Simulation summary

gas-phase ion-pair formation e⁻ + Me2CO → CH3CO⁺ + CH3⁻ + e⁻, parent molecule: acetone by ωB97M-V//ωB97X-D3(BJ) (remark: not checked against measurements) -> thermodynamic threshold (T = 0 K) 10.45 eV
gas-phase dissociative ionization e⁻ + Mo(CO)2(CNMe) → Mo(CO)(CNMe) + CO⁺ + 2 e⁻, CNMe: methyl isocyanide by B2GP-PLYP-D3(BJ)//ωB97X-D3(BJ) (remark: not checked against measurements; a ground state's spin is unsure) -> thermodynamic threshold (T = 0 K) 16.81 eV
the gas-phase ion-pair formation e⁻ + Ti(CF3)(OMe)3 → Ti(OMe)3⁺ + CF3⁻ + e⁻ by r2SCAN-D4//ωB97X-D3(BJ) (remark: not checked against measurements) -> thermodynamic threshold (T = 0 K) 7.56 eV
the gas-phase dissociative ionization e⁻ + BMe2(NHMe) → BMe(NHMe) + CH3⁺ + 2 e⁻ by PBE0-D3(BJ)//ωB97X-D3(BJ) (remark: not checked against measurements) -> thermodynamic threshold (T = 0 K) 14.24 eV
gas-phase ion-pair formation e⁻ + RuEt(CO)2 → Ru(CO)2⁻ + C2H5⁺ + e⁻ by B2GP-PLYP-D3(BJ)//ωB97X-D3(BJ) (remark: not checked against measurements) -> thermodynamic threshold (T = 0 K) 9.10 eV
dissociative electron attachment to gas-phase MoHCl₃ yielding Cl⁻ and MoHCl₂ by PBE0-D3(BJ)//ωB97X-D3(BJ) (remark: not checked against measurements) -> thermodynamic threshold (T = 0 K) 0.36 eV
gas-phase ion-pair formation e⁻ + SiMe3(CH2Ph) → SiMe2(CH2Ph)⁺ (rearranged) + CH3⁻ + e⁻ by ωB97M-V//ωB97X-D3(BJ) (remark: not checked against measurements) -> thermodynamic threshold (T = 0 K) 9.62 eV
dissociative electron ionisation of an isolated TiHCl₂ molecule giving neutral TiHCl, Cl⁺ and 2 outgoing electrons by r2SCAN-D4//ωB97X-D3(BJ) (remark: not checked against measurements) -> thermodynamic threshold (T = 0 K) 17.83 eV
gas-phase dissociative ionization e⁻ + MoCp2Me → MoCp2 + CH3⁺ + 2 e⁻ by r2SCAN-D4//ωB97X-D3(BJ) (remark: not checked against measurements) -> thermodynamic threshold (T = 0 K) 11.82 eV
gas-phase dissociative ionization e⁻ + ZnH(NEt2) → Zn(NEt2) + H⁺ + 2 e⁻ by B2GP-PLYP-D3(BJ)//ωB97X-D3(BJ) (remark: not checked against measurements) -> thermodynamic threshold (T = 0 K) 17.01 eV
the gas-phase dissociative ionization e⁻ + CuCl(PMe3) → CuCl + PMe3⁺ + 2 e⁻ by B2GP-PLYP-D3(BJ)//ωB97X-D3(BJ) (remark: not checked against measurements) -> thermodynamic threshold (T = 0 K) 10.13 eV
reaction OsOCl₄(g) + e⁻ → OsOCl₃⁺(g) + Cl(g) + 2e⁻ by ωB97M-V//ωB97X-D3(BJ) (remark: not checked against measurements) -> thermodynamic threshold (T = 0 K) 11.66 eV
gas-phase dissociative ionization e⁻ + MoCpMe(CO)3 → MoCpMe(CO)2 + CO⁺ + 2 e⁻ by PBE0-D3(BJ)//ωB97X-D3(BJ) (remark: not checked against measurements) -> thermodynamic threshold (T = 0 K) 15.74 eV
gas-phase dipolar dissociation e⁻ + MnI → Mn⁺ + I⁻ + e⁻ by CCSD(T)//ωB97X-D3(BJ) (remark: not checked against measurements) -> thermodynamic threshold (T = 0 K) 6.61 eV
gas-phase ion-pair formation e⁻ + Al(acac)3 → Al(acac)2⁺ + acac⁻ + e⁻, acac: acetylacetonato by r2SCAN-D4//ωB97X-D3(BJ) (remark: not checked against measurements) -> thermodynamic threshold (T = 0 K) 6.34 eV
the gas-phase dissociative electron attachment e⁻ + SiMe3(NC4H8) → SiMe2(NC4H8) + CH3⁻, ligand: pyrrolidino by PBE0-D3(BJ)//ωB97X-D3(BJ) (remark: not checked against measurements) -> thermodynamic threshold (T = 0 K) 3.78 eV
the gas-phase dissociative ionization e⁻ + YCl3(OH2) → YCl2(OH2) + Cl⁺ + 2 e⁻ by ωB97M-V//ωB97X-D3(BJ) (remark: not checked against measurements) -> thermodynamic threshold (T = 0 K) 18.63 eV
the gas-phase dissociative electron attachment e⁻ + TaFCl3 → TaCl3⁻ + F by ωB97M-V//ωB97X-D3(BJ) (remark: not checked against measurements; a ground state's spin is unsure) -> thermodynamic threshold (T = 0 K) 4.53 eV
gas-phase dissociative electron attachment e⁻ + Ta(NtBu)(NEt2) → Ta(NtBu)⁻ + NEt2 by PBE0-D3(BJ)//ωB97X-D3(BJ) (remark: not checked against measurements) -> thermodynamic threshold (T = 0 K) 3.15 eV
the gas-phase dissociative electron attachment e⁻ + MoH2F4 → MoH2F3 + F⁻ by r2SCAN-D4//ωB97X-D3(BJ) (remark: not checked against measurements) -> thermodynamic threshold (T = 0 K) 0.74 eV
gas-phase dissociative electron attachment e⁻ + InEt2 → InEt + C2H5⁻ by B2GP-PLYP-D3(BJ)//ωB97X-D3(BJ) (remark: not checked against measurements) -> thermodynamic threshold (T = 0 K) 1.18 eV
gas-phase dissociative electron attachment e⁻ + GaH(OEt) → GaH + OEt⁻ by CCSD(T)//ωB97X-D3(BJ) (remark: not checked against measurements) -> thermodynamic threshold (T = 0 K) 0.70 eV
gas-phase dissociative electron attachment e⁻ + SiPh(OMe)3 → Si(OMe)3 + Ph⁻ by r2SCAN-D4//ωB97X-D3(BJ) (remark: not checked against measurements) -> thermodynamic threshold (T = 0 K) 3.36 eV
gas-phase ion-pair formation e⁻ + HfBr(NMe2) → Hf(NMe2)⁺ + Br⁻ + e⁻ by CCSD(T)//ωB97X-D3(BJ) (remark: not checked against measurements; the spin-orbit correction may lower a closed shell slightly too much; spin-contaminated) -> thermodynamic threshold (T = 0 K) 7.24 eV